Crystal; Symmetry; System; Theory; Result
Ge₃Ga₂Te₆; #160; +3% biaxial strain in the (0001) plane, other dimensions held; rev-vdW-DF2; "mean distance to the nearest neighbour 2.861 Å; shortest distance from Te to its first shell of neighbours 2.837 Å; longest distance from Te to its first shell of neighbours 3.042 Å"
InGa₂As₃ (indium gallium arsenide); #44; on the lattice of InGa2P3; DFT-PBE; "mean distance to the nearest neighbour 2.416 Å; mean distance from the As site to its 4 nearest neighbours 2.451 Å"